compound  case  method  remark  threshold recoil energy [eV]  threshold recoil energy normalized to the frozen-atom removal energy
hydroxylated monoclinic HfO2(-111) (2.3 terminal and 2.3 bridging OH per nm²) with 0.8 HF per nm² added  recoil ejection of F from the surface, outward normal impulse on the fluorine atom, bound to 1 surface hafnium atom and recessed 0.16 Å from the highest atom, 1.31 nm² simulation cell at 0 K  r²SCAN molecular dynamics  not checked against measurements; it probably comes clear as an ion, and the cost of making it neutral is counted  7.84  1.09